First-principles data

Crystal, Functional, Remark, Dissociation energy at 0 K [eV]
the gas-phase dissociation WO2Cl⁻ → WO2 + Cl⁻, ωB97M-V//ωB97X-D3(BJ), not checked against measurements; spin-contaminated, 3.89
gas-phase dissociation Sn(tBu)(NMe2)2⁻ → Sn(tBu)(NMe2)⁻ + NMe2, ωB97M-V//ωB97X-D3(BJ), not checked against measurements, 2.60